Simulation summary

We ran HSE06 on the point defect Ca$_{Al}$ (q = 0) in Ca$_5$Mg$_4$Al (P4/mmm, tetragonal) (40-atom cell, from the pure elements) (remark: doubtful: it includes the strain energy of another functional's geometry) and found that its formation enthalpy is 0.66 eV.

When LaPd$_2$Rh$_2$Hg (Imm2, orthorhombic) is calculated with BEEF-vdW, the near-Fermi-level density of states (DOS, window half-width ≈ 0.4 eV) is 1.054 states/eV per atom and the ΔH$_{mix}$ relative to LaPd$_4$Hg (F$\bar{4}$3m) and LaRh$_4$Hg (F$\bar{4}$3m) is 39.71 meV/atom.

When OsO2Cl2 (I4/mmm) is calculated with r2SCAN+D3(BJ), the near-Fermi-level density of states (DOS, window half-width ≈ 0.2 eV) is 0.605 states/eV per atom, the spin polarization around the Fermi energy is -42.91 % and the maximum site-projected spin moment is 0.270 μB.

We ran LDA on a (101)-oriented film of Ti$_2$WSi$_2$ (about 11 Å thick (on the ordered crystal's own axes), with Zr for the outermost Ti) and found that its WF is 3.86 eV.

When MgCd$_3$Zn$_2$Te$_5$S (Cm, monoclinic) is calculated with HSE06, the atomic volume is 31.0 Å3/atom.

We ran r2SCAN+D3(BJ) on the point defect Y$_{Pt}$ (site 2 of 3) in tetragonal Pt$_3$Al (P4/mbm, tetragonal) (1 in 24) and found that its ΔE$_{sub}$ is -1.39 eV.

When a sheet of Cu2CrS4 is calculated with vdW-DF2, the EA is 5.33 eV.

We ran HSE06 on LaRuSn(001) surface (C2/m, monoclinic) (19.9 Å film) and found that its calculated band gap E$_g$ is 0.00 eV.

We ran LDA on Zn substituting for Ga (next to 1 In, 1 S and 2 Se) in a sheet of InGa3Se3S (1 in 12) (remark: doubtful) and found that its WF is 5.69 eV.

When Ru3Cu2Al5 (P2/m) is calculated with r2SCAN, the ρ is 7.147 g/cm3, the mean nearest-neighbour (NN) spacing is 2.547 angstrom, the unit cell dimension a is 6.490 angstrom, the b is 3.049 angstrom, the lattice parameter c is 6.643 angstrom and the angle β between the conventional lattice vectors a and c is 92.53 °.

When the point defect V$_{Yb}$ (q = 0) in Yb$_4$Bi$_3$ (I$\bar{4}$3d, cubic) (28-atom cell, Yb-rich) is calculated with PBEsol, the formation enthalpy is 2.36 eV.

When HfCo$_4$As$_2$(100) surface (P4$_2$/mnm, tetragonal) (3.5 Å film) is calculated with HSE06 (remark: doubtful), the WF is 4.68 eV.

We ran HSE06 on Sn-site vanadium in ZnGa$_2$SnN$_4$ (Pmm2, orthorhombic) (1 in 4) (remark: doubtful: it includes the strain energy of another functional's geometry) and found that its ΔE$_{sub}$ is -2.46 eV.

When a (10-10) slab of rhombohedral CoAlF6 (R-3) (film thickness 4.3 Å) is calculated with PBEsol (remark: doubtful: the cells may differ in a second way, such as a distortion that only some of them made, so their differences needn't come from the stated change), the γ$_{surf}$ is 0.37 J m-2.

When the point defect Li$_{Ga}$ (5-fold site) in BaPtGa$_3$ (C2/c, monoclinic) (1 in 18) is calculated with PBEsol, the ΔE$_{sub}$ is 0.88 eV.

When FeCo$_5$Ni$_{12}$ (Cmmm, orthorhombic) is calculated with PBEsol, the magnetic moment per atom is 1.04 μB per atom.

We ran HSE06 on a neutral Hg vacancy defect (VHg) (next to 2 S and 2 Se) in orthorhombic Hg3SSeTe (Imm2) (relative to the pure elements, supercell of 30 atoms) (remark: doubtful: it includes the strain energy of another functional's geometry) and found that its formation enthalpy is 2.56 eV.

We ran r2SCAN on PdIn2 (I4/mcm) and found that its unit cell dimension a is 6.566 angstrom and its lattice parameter c is 5.713 angstrom.

When the point defect Ta$_{i}$ (q = 0) in Ta$_2$AlC (R3m, rhombohedral) (28-atom cell) is calculated with PBEsol, the near-Fermi-level density of states (DOS, window half-width ≈ 0.4 eV) is 0.364 states/eV per atom.

When Ga substituting for Al (4-fold site) in La2Pd4ZnAl3 (C222) (1 in 9) is calculated with r2SCAN, the unit cell dimension a is 6.079 angstrom, the b is 6.471 angstrom, the lattice parameter c is 9.991 angstrom, the ⟨d⟩ from the doped site to its 4 NNs is 2.587 angstrom and the ΔV$_{atom}$/V$_{atom}$ is -0.070 %.

When SrCa3Ag3Pd (Pmm2) is calculated with MACE-MPA-0 (machine-learned potential), the formation energy per atom is -0.39 eV atom⁻¹.

We ran r2SCAN on the (010) surface of SrSbO2Cl (P21/m) (12.5 Å film) and found that its calculated band gap E$_g$ is 3.62 eV.

We ran r2SCAN on Sc$_2$NbZn (P4/mmm, tetragonal) and found that its near-Fermi-level density of states (DOS, window half-width ≈ 0.4 eV) is 0.835 states/eV per atom.

We ran PBEsol on NdCuAl$_3$(100) surface (I4mm, tetragonal) (4.2 Å film) and found that its WF is 4.01 eV.

When the point defect Vac$_{In}$ (q = 0) in NbV$_4$In (F$\bar{4}$3m, cubic) (24-atom cell, from the pure elements) is calculated with rVV10 (remark: doubtful: it includes the strain energy of another functional's geometry), the formation enthalpy is 3.91 eV.

When Co4CuGa5 (P4/mmm) is calculated with r2SCAN, the near-Fermi-level density of states (DOS, window half-width ≈ 0.2 eV) is 0.412 states/eV per atom, the spin polarization around the Fermi energy is 13.64 % and the maximum site-projected spin moment is 0.702 μB.

We ran r2SCAN on ScSbTe3 (Pnma) and found that its electron band mass is 0.52 m_0.

We ran HSE06 on the point defect S$_{O}$ (3-fold site) in fergusonite lutetium tantalate (C2/c, monoclinic) (1 in 16) and found that its unit cell dimension a is 7.089 angstrom, its b is 11.11 angstrom, its lattice parameter c is 5.092 angstrom, its average nearest-neighbor distance at the doped site is 2.360 angstrom and its ΔV$_{atom}$/V$_{atom}$ is 5.052 %.

When B20 CoSi (P213) is calculated with HSE06, the calculated band gap E$_g$ is 0.00 eV.

When ordered Cd$_{0.5}$Zn$_{0.5}$S (Pmn2$_1$, orthorhombic) is calculated with HSE06, the unit cell dimension a is 3.980 angstrom, the b is 6.992 angstrom, the lattice parameter c is 6.489 angstrom, the ρ is 4.449 g/cm3, the mean nearest-neighbour (NN) spacing is 2.396 angstrom and the separation of the closest pair of atoms is 2.342 angstrom.

We ran r2SCAN on MgNb$_2$Ir$_3$ (P4/mmm, tetragonal) and found that its formation energy per atom is -0.55 eV atom⁻¹.

We ran PET-MAD-S 1.6 (machine-learned potential) on Sc$_4$MoAl$_3$ (I4/mmm, tetragonal) and found that its C44 is 79.82 GPa and its Poisson's ratio (Voigt–Reuss–Hill average) is 0.246.